PBE predicts that orthorhombic CdNa2SiO4 (Pmm2, no. 25) (remark: doubtful: it includes the strain energy of another functional's geometry) has a formation energy per atom of -1.5 eV/atom. PET-OMat-S (machine-learned potential) gives PdTa2S3Se3 (Cm) (remark: doubtful: it includes the strain energy of another functional's geometry) a formation energy per atom of -0.7 eV/atom. PBEsol gives monoclinic Mn3As2 (C2/m, no. 12) a formation energy per atom of -0.2 eV/atom. PBEsol gives monoclinic ordered MgGe0.5Si0.5N2 (Pc, no. 7) a formation energy per atom of -1.0 eV/atom.